First-principles data

Q: What does r²SCAN give for a dilute S solute in Mo8Si15S (space group P4mm)?
A: The dopant solution energy is 1.16 eV, the dissolution energy per dopant atom at saturation is 2.47 eV and the dopant relaxation volume is 0.9 Å³.

Task: estimate the r²SCAN result for a dilute Ta solute in Hf15TaGe16 (space group Cm).
Answer: dopant solution energy -0.01 eV, dissolution energy per dopant atom at saturation 1.03 eV, dopant relaxation volume -3.9 Å³ and dopant–vacancy binding energy 0.26 eV

Q: What does r²SCAN give for a dilute solid solution of nickel in NiRu7B16 (space group Imm2)?
A: The dopant solution energy is 0.62 eV, the dissolution energy per dopant atom at saturation is 1.12 eV, the dopant relaxation volume is -2.6 Å³ and the dopant–vacancy binding energy is 0.14 eV.

Q: What does r²SCAN give for a dilute Ir solute in Ru7IrB16 (space group Imm2)?
A: The dopant solution energy is -0.32 eV, the dissolution energy per dopant atom at saturation is 0.21 eV, the dopant relaxation volume is 1.2 Å³ and the dopant–vacancy binding energy is 0.54 eV.

Task: estimate the r²SCAN result for a dilute solid solution of uranium in UMo26 (space group Im-3m).
Answer: dopant solution energy 0.90 eV, dissolution energy per dopant atom at saturation 0.90 eV, dopant relaxation volume 3.7 Å³ and dopant–vacancy binding energy 0.58 eV

Q: What does r²SCAN give for a dilute solid solution of aluminum in V15AlB16 (space group Pmm2)?
A: The dopant solution energy is 0.83 eV, the dissolution energy per dopant atom at saturation is 0.88 eV, the dopant relaxation volume is 0.9 Å³ and the dopant–vacancy binding energy is 0.48 eV.